r2SCAN meta-GGA gives an In atom (bonded to 5 O; 3.55 Å from the defect) at interstitial H (charge -1; as H on metal; nearest metals In at 1.8 Å, In at 1.9 Å, In at 2.8 Å, Ga at 3.1 Å and In at 3.5 Å) in a-InGaZnO (In:Ga:Zn = 5:1:6) (remark: such values missed their lab check, which had only other elements; a learned potential made the glass; usually not the lowest form at this charge; includes a lasting rearrangement of the glass; the sign means little, as η is near 1) a ¹¹⁵In NQCC (C_Q) of -191 MHz and an EFG asymmetry parameter η of 0.95.

HISS gives a tantalum–barium defect pair (Ta$_{Hf}$–Ba$_{Hf}$) in monoclinic HfO$_{2}$ (space group P2$_{1}$/c) (spin magnetic moments of 1 and 0 μB in charge states +2 and +1, respectively) a mass-weighted displacement ΔQ between charge states +2 and +1 of 3.74 amu^½ Å and a maximum atomic displacement between charge states +2 and +1 of 0.21 Å.

HSE06 hybrid DFT predicts that manganese at the gallium position (Mn$_{Ga}$) in GaAs (charge -1, spin 5/2, about Td symmetry, nucleus: Ga with 4 As at 2.45 to 2.46 Å, 6.93 Å from the atom with the most spin, mean of 12 alike) (remark: the isotropic part lacks core polarization) has a ⁶⁹Ga isotropic hyperfine coupling of 0.50 MHz and a b(⁶⁹Ga) (axial hf term, A∥ = a + 2b) of 0.05 MHz.

PBEsol on r2SCAN geometries predicts that interstitially incorporated Li in amorphous Ta$_{50}$N$_{32}$O$_{18}$ (largest interstitial voids as initial sites, relaxed, arithmetic mean over sites) (remark: the same calculation in r2SCAN missed its lab check; a learned potential made the glass; the glass settled further at some sites; single hops understate the barrier to diffusion) has a minimum migration energy for one hop of 1.48 eV and a saddle-point energy of the lowest-barrier hop relative to bulk Li of 0.12 eV.

rev-vdW-DF2 predicts that O$_{2}$ on clean TaC(100) (molecular adsorbate, areal density 0.78 nm⁻²) (remark: at best metastable, as a reacted form is lower in r2SCAN+rVV10) has a closest bonding distance of adsorbate O to surface Ta of 2.02 Å.

r2SCAN+rVV10//rev-vdW-DF2 gives Si$_{2}$H$_{6}$_ads + F_ads → SiH$_{3}$SiH$_{2}$_ads + HF_ads on the Si-terminated tetragonal MoSi$_{2}$(112) surface pre-covered by 14.5 fluorine atoms per square nanometre (surface cell area 1.24 nm²) (remark: the same calculation in rev-vdW-DF2 missed its lab check on clean surfaces' barriers; the surface itself rearranges; the layer rearranges into a lower form than its reference; the layer has a lower arrangement that the search missed; the barrier may be too high, as the path starts above the reactants' lowest state; the layer rearranges into a higher form than its reference, and a lower one may exist; may include a further rebuilding of the surface) a transition-state energy relative to the separately adsorbed reactants of 2.90 eV.

r2SCAN+rVV10//rev-vdW-DF2 predicts that Al(C$_{2}$H$_{5}$)$_{3}$ on Al/Ni-terminated NiAl(110) with 1.2 iPr-amd nm⁻² preadsorbed (1.64 nm² cell, iPr-amd: N,N'-diisopropylacetamidinate) (remark: the same calculation in rev-vdW-DF2 missed its lab check on clean surfaces; the layer rearranges into a higher form than its reference, and a lower one may exist; the clean surface's cell may differ in width) has an adsorption energy difference from the bare surface (positive if weaker) of 0.47 eV.

r2SCAN meta-GGA gives Hf (space group P6$_{3}$/mmc) ([10$\bar{1}$0] tensile deformation with full transverse and shear relaxation) (remark: past the first instability in r2SCAN) a bond length d of the most stretched Hf–Hf pair at a tensile strain of 22.5% of 3.724 Å, a bond length d of the most stretched Hf–Hf pair at a tensile strain of 25% of 3.787 Å and a bond length d of the most stretched Hf–Hf pair at a tensile strain of 27.5% of 3.851 Å.

r2SCAN+rVV10 with HSE06 band edges gives iron at the aluminum position (Fe$_{Al}$) in ordered AlSb$_{0.75}$As$_{0.25}$ (space group P$\bar{4}$3m) (atomically ordered alloy) (remark: spin-orbit coupling matters here, and is left out; less sure for a partly filled d or f shell; this method missed its lab check) an acceptor ionization energy (0/-) of 0.82 eV and a (0/-) charge transition level below the CBM of 0.60 eV.

r2SCAN+rVV10 gives a surface Si atom (bonded to 3 N; 0.2 Å below the adsorbate-free surface's top heavy atom) beside reacted BCl3 (split into BCl2 (on N) and Cl (on Si)) on bare (10$\bar{1}$0)-oriented β-Si$_{3}$N$_{4}$ surface (coverage 0.76 × 10¹⁴ cm⁻²) (remark: other products may be lower) a smallest bond length d(Si–N) of 1.63 Å and a max. Si-N bond distance of 1.67 Å.

GGA-PBEsol predicts that the band of the torsion of OH bonded to Hf (one mode per cell) at the reacting site after the step Hf-O-H* + Ti(OMe)4 → Hf-O-Ti(OMe)3* + MeOH (earlier: HfCl4 binds at O-H and loses Cl as HCl, then H2O replaces the grafted group's Cl with OH, releasing HCl (three times)) on α-cristobalite SiO$_{2}$(101) surface with 4.9 single silanol groups per nm² (cell area 1.6 nm²) (remark: not checked against measurements; the product may have lower forms; less sure, as it couples to atoms that were held) has an IR intensity per cell from the dynamic dipole normal to the surface of 1.6 km/mol.

r2SCAN+rVV10 gives anatase TiO$_{2}$ (100) (bulk I41/amd, free-standing slab, 8 cation layers) (2×1 slab model with a 72 Å² cross section, 4 NH$_{3}$ added to each of its two faces) (remark: not checked against measurements) an average M–NH$_{2}$ bond length for surface NH$_{2}$ coordinated to 2 cations of 2.13 Å, an average Bader charge on surface NH$_{2}$ groups coordinated to 2 metal atoms of -0.53 e, a mean d(M–NH$_{3}$) for surface NH$_{3}$ bonded to 1 cation of 2.32 Å, an avg. NH$_{3}$ Bader charge (at the surface, bound to 1 cation) of 0.05 e, an average bond length of 2-fold coordinated surface O of 1.85 Å and a mean Bader charge q$_{B}$ of μ_2-O at the surface of -1.08 e.